formula, space group, system, functional, remark, result, experiment
RbLi2CrO4, "I-42m, tetragonal", ↑↓↑↓ spin stacking of (001) planes, DFT (PBEsol), -, mean atomic volume 13.0 Å³/atom, -
In2Se, "Fmm2, orthorhombic", under 3 GPa, DFT (PBEsol), -, a 4.538 Å; unit-cell edge length b 11.11 Å; lattice constant c 5.634 Å; crystallographic density D_x 7.217 g/cm3; average nearest-neighbour interatomic distance 2.845 Å; shortest In–neighbor distance in the first coordination shell 2.845 Å, In2Se (phase not stated) at ambient pressure: density = 6.17 g/cm³
TaNbO5, "Cm, monoclinic", -, HSE06 hybrid DFT, -, a 8.534 Å; unit-cell edge length b 6.673 Å; lattice constant c 5.803 Å; crystallographic density D_x 4.705 g/cm3; average nearest-neighbour interatomic distance 1.855 Å; lattice parameter β (conventional cell) 130.9 deg, -
LiPAsN, "I212121, orthorhombic", -, DFT (PBEsol), -, effective mass of electrons 0.39 m_e, -
Ti3Te4, "C2/m, monoclinic", -, DFT (PBEsol), -, ΔH_f -0.77 eV/atom, -
Pt2Ti3Si4, "P3m1, trigonal", -, PET-OMat-S (machine-learned potential), without LO-TO splitting, top zone-centre optical mode 421 cm⁻¹, -
HNiSe2, "Pmn21, orthorhombic", fixed HNiS2 cell, r2SCAN+rVV10, -, optical reflectivity at a wavelength of 589 nm 48.20 %; index of refraction at 589 nm 2.590; 589 nm extinction coefficient 2.667; index of refraction at 193 nm 1.464; 193 nm extinction coefficient 1.325, -
CuTi2Sb3, "P-4m2, tetragonal", applied [100]–[001] shear of +3.6%, HSE06 hybrid DFT, -, calculated E_g 0.00 eV, -